Simulation summary

With PET-MAD-S 1.6 (machine-learned potential), we obtain for Pt3Pd2Ga (space group C2/m) a mean atomic volume of 15.0 Å³ per atom.